DFT results

wurtzite aluminum nitride, carbon–silicon complex (C_N–Si_Al), minimum-energy configuration at every charge state | DFT-HSE06 (remark: the pair may not be bound; a charge isn't stable at this strain; not checked against measurements) | change in defect formation energy at +2% biaxial strain in the (001) plane for charge state +2, with the Fermi level at the VBM 204 meV
α-quartz SiO2 (space group P3221), B on Si's site next to interstitial H, in its lowest form at each charge | DFT-HSE06 (remark: the supercell may bias an open shell's anisotropy; a charge isn't stable at this strain; not checked against measurements) | change in defect formation energy at +2% biaxial strain in the (001) plane for charge state +1, with the Fermi level at the VBM 113 meV
hafnium oxide (space group Pca21, orthorhombic), titanium–oxygen complex (Ti_Hf–O_i), minimum-energy configuration at every charge state | DFT-HSE06 (remark: it may have changed its form; not checked against measurements) | change in defect formation energy at +2% biaxial strain in the (001) plane for charge state -2, with the Fermi level at the VBM -156 meV
θ-Al2O3 (space group C2/m), F on O's site next to a vacancy of O, in its lowest form at each charge | DFT-HSE06 (remark: the supercell may bias an open shell's anisotropy; a charge isn't stable at this strain; not checked against measurements) | strain-induced shift in formation energy under +2% in-plane biaxial strain on (001), charge state q = 0 53 meV
IGZO (space group P2/m, monoclinic), hydrogen–oxygen complex (H_i–O_i), cation-ordered structure, lowest-energy configuration for each charge state | DFT-HSE06 (remark: the pair may not be bound; the supercell may bias an open shell's anisotropy; it may have changed its form; not checked against measurements) | change in defect formation energy at +2% biaxial strain in the (001) plane for charge state +2, with the Fermi level at the VBM 309 meV
m-zirconia, hydrogen–hydrogen complex (H_i–H_i), minimum-energy configuration at every charge state | DFT-HSE06 (remark: it may have changed its form; not checked against measurements) | strain-induced shift in formation energy under +2% in-plane biaxial strain on (001), charge state q = 0 -139 meV
4H-silicon carbide, oxygen–hydrogen complex (O_C–H_i), minimum-energy configuration at every charge state | DFT-HSE06 (remark: the pair may not be bound; it may have changed its form; not checked against measurements) | change in defect formation energy at +2% biaxial strain in the (001) plane for charge state +3, with the Fermi level at the VBM 156 meV
hexagonal lanthanum oxide (space group P-3m1, trigonal), fluorine–vacancy complex (F_O–v_La), minimum-energy configuration at every charge state | DFT-HSE06 (remark: the supercell may bias an open shell's anisotropy; a charge isn't stable at this strain; not checked against measurements) | change in defect formation energy at +2% biaxial strain in the (001) plane for charge state -3, with the Fermi level at the VBM -558 meV